Simulation summary

HfTiSe4 (Pc), Sb_Se center (site 3 of 4), on 1 of 16 sublattice sites
functional: r2SCAN
a-axis length: 6.398 Å
lattice constant b: 6.458 Å
unit-cell edge length c: 6.641 Å
mean distance between the dopant and its 3 nearest neighbours: 2.787 Å
relative change in mean atomic volume: 1.292 %

MoP2 (C2/m), (100) surface, 11.1 Å film
functional: PBE
E_vac − EF: 4.56 eV

W4S7Te (P3m1), Cl_S center (site 2 of 7), on 1 of 21 sublattice sites
functional: SevenNet-l3i5 (machine-learned potential)
remark: doubtful: it includes the strain energy of another functional's geometry
ΔE_sub: 0.41 eV

Ga2AlP2As (010) (Cm), 5.9 Å thin film
functional: PBE0@PBE
electron affinity: 4.47 eV

w-aluminum nitride, C_N center, doped with 5.56% carbon and biaxially strained by -0.5% in the (0001) plane
functional: PBEsol
remark: doubtful
total magnetization of the cell: 1 μ_B

PtCoSi4 (11-20) (R-3m), 5.8 Å thin film
functional: PBEsol
electronic DOS in a window of about ±0.2 eV centered on the Fermi energy: 0.464 states/eV per atom

BaCuP (11-20) (P6_3/mmc), 4.1 Å thin film
functional: PET-OMat-S (machine-learned potential)
E_surf: 0.56 J/m^2

orthorhombic PtSi (Pnma), (010) surface, 9.1 Å film
functional: PBEsol
electronic DOS in a window of about ±0.2 eV centered on the Fermi energy: 0.372 states/eV per atom

Sn2GeSiO8 (Pm), neutral Sn-on-Ge antisite, 48-atom cell
functional: HSE06@PBE
computed maximum bandgap in the neighbourhood of the Fermi energy: 3.542 eV
computed gap between the highest occupied and lowest unoccupied levels: 3.542 eV

Ag3Cd (0001) (P6_3/mmc), 9.6 Å thin film
functional: revPBE
remark: doubtful: it includes the strain energy of another functional's geometry
E_surf: 0.48 J/m^2

Ir2Al9 (001) (P2_1/c), 13.1 Å thin film
functional: LDA
E_vac − EF: 4.56 eV

HfTiCu2Ge2 (100) (I4mm), 7.4 Å thin film
functional: PBE
electronic DOS in a window of about ±0.2 eV centered on the Fermi energy: 0.621 states/eV per atom